Calculated properties

When recoil-free γ-ray resonance absorption by tin-119 in hexagonal MoSn2 (P6222) is calculated with r2SCAN, the mean isomer shift δ with respect to CaSnO3 or SnO2 is 1.97 mm/s.